monoclinic Ba$_2$Mn$_2$Fe$_7$GaO$_{16}$ (P2) by r2SCAN+U -> magnetic moment per atom 0.00 μ_B/atom
triclinic ZnSnSiO$_5$ (P$\bar{1}$) by r2SCAN+rVV10 -> D$_{calc}$ 4.91 g/cc, decomposition energy (negative if stable) 61 meV atom⁻¹, E$_{coh}$ 5.27 eV per atom
rhombohedral Co$_2$Te$_3$ (R$\bar{3}$) by PBEsol -> highest magnetic moment on any atom 0.48 Bohr magnetons, spontaneous magnetization 0.05 T, abs(P(E$_F$)) 34 %, magnetic energy difference ΔE = E$_{other}$ − E$_{FM}$ (lowest-energy other order) 5 meV per magnetic atom
monoclinic Ga$_2$WN$_4$ (Cc) by r²SCAN -> heat of formation -0.39 eV per atom
trigonal ScIn$_5$O$_4$ (P$\bar{3}$m1) by r²SCAN -> D$_{calc}$ 6.47 g/cc, decomposition energy (negative if stable) 132 meV atom⁻¹, E$_{coh}$ 4.34 eV per atom, D(E$_F$) 0.19 per eV per atom
tetragonal LiCd$_2$AlTe$_4$(103) slab (I$\bar{4}$) by r²SCAN -> γ$_{surf}$ 0.39 J m-2
rhombohedral EuNi$_3$N$_3$ (R$\bar{3}$) by r2SCAN+rVV10 -> heat of formation -0.35 eV per atom
LiCuMn3Te4 (Pna21) by r²SCAN -> magnetic moment per atom 0.00 μ_B/atom
rhombohedral Ni$_3$AgAs$_3$ (R$\bar{3}$m) by r2SCAN+rVV10 -> heat of formation 0.00 eV per atom
Rb3Ti4F16 (P-4m2), bands: r2scan, kelvin: 600 by r2SCAN+DMFT on the frontier bands at 600 K, paramagnetic -> paramagnetic gap from DMFT on the frontier bands 0.0 eV, persistent local magnetic moment along one axis in the paramagnetic state (frontier-band DMFT) 0.7 Bohr magnetons
SiSeF8 (I-4, no. 82) by r2SCAN+rVV10 -> D$_{calc}$ 2.84 g/cc, decomposition energy (negative if stable) 46 meV atom⁻¹, E$_{coh}$ 4.03 eV per atom
Mn2MoO6 (P-1) by HSE06 -> highest magnetic moment on any atom 3.26 Bohr magnetons, spontaneous magnetization 0.00 T, magnetic energy difference ΔE = E$_{other}$ − E$_{FM}$ (lowest-energy other order) -52 meV per magnetic atom
tetragonal AlRuO$_4$ (I4$_1$md) by r²SCAN -> heat of formation -1.99 eV per atom
hexagonal molybdenum disulfide (P$\bar{6}$m2) by evGW0 -> calculated bandgap 1.80 eV
orthorhombic La$_2$Co$_4$Cu$_5$Ag (Cmmm) by r²SCAN (remark: the magnetic order is undecided) -> highest magnetic moment on any atom 1.74 Bohr magnetons, spontaneous magnetization 0.17 T, abs(P(E$_F$)) 2 %, magnetic energy difference ΔE = E$_{other}$ − E$_{FM}$ (lowest-energy other order) -14 meV per magnetic atom
zinc-blende SnSi, spin polarization neglected by r²SCAN -> atomic volume 27.2 Å³/atom